Y2GeCl2 in P-3m1, 2D slab, 1 ML
functional: r²SCAN+rVV10
CBM depth below vacuum: 4.08 eV

Pb2SeTe in I41/amd, (001) surface plane, 9.4 Å thick film
functional: DFT-HSE06
surface energy σ: 0.23 J m-2

TaV2N in C2/m, (001) surface plane, 8.4 Å thick film
functional: AM05
remark: doubtful: it includes the strain energy of another functional's geometry
surface energy σ: 4.00 J m-2

FeCoPt2 in Cm, (010) surface, 6.7 Å film
functional: DFT-PBEsol
surface energy σ: 2.40 J m-2

Ti5Te8 in C2/m
functional: DFT-r2SCAN
DOS within ~0.4 eV of E_F: 0.762 states/eV per atom

Sc5Al3N8 in P2/m, oxygen-for-nitrogen substitution (O_N) (site 2 of 4), sublattice concentration 1/16
functional: DFT-HSE06
remark: doubtful: it includes the strain energy of another functional's geometry
ΔE_sub: -2.51 eV

HfZrCN in P3m1, (11-20) surface plane, 6.4 Å thick film
functional: BEEF-vdW
electron work function: 3.64 eV

Zn2HfO4 in Pbam, (010) surface plane, 14.4 Å thick film
functional: r²SCAN+rVV10
IP: 6.16 eV

CdZn3O4 in I-42m, (100) surface, 4.7 Å film
functional: DFT-r2SCAN
IP: 6.20 eV

Nb2CrMn in P4/mmm, neutral niobium vacancy (V_Nb), 32-atom host supercell
functional: BLYP
DOS within ~0.4 eV of E_F: 1.026 states/eV per atom

Ni2P2O7 in C2/m, (110) surface plane, 5.0 Å thick film
functional: BEEF-vdW
remark: not the ground state
IP: 7.04 eV

Fe6Si in R-3m, chromium-for-iron substitution (Cr_Fe) (next to 8 Fe), sublattice concentration 1/24
functional: DFT-PBEsol
remark: doubtful
ΔE_sub: 0.15 eV

EuC2 in I4/mmm, (100) surface, 7.6 Å film
functional: DFT-HSE06
DOS within ~0.2 eV of E_F: 0.295 states/eV per atom
electron spin polarization in an energy window around E_F: 71.27 %
largest local spin magnetic moment μ_spin: 6.837 Bohr magnetons

Ba3W2O9 in R-3c, Na substituting for Ba, 1 in 6
functional: DFT-HSE06
ΔE_sub: 5.27 eV

Ba2LaFeO6 in Fm-3m, K substituting for Ba, 1 in 8
functional: DFT-PBEsol
remark: not the ground state
net spin magnetization integrated over the cell: 13 Bohr magnetons
largest local spin magnetic moment μ_spin: 2.290 Bohr magnetons

Mg3S2Se in Immm
functional: DFT-r2SCAN
formation enthalpy: -1.61 eV/atom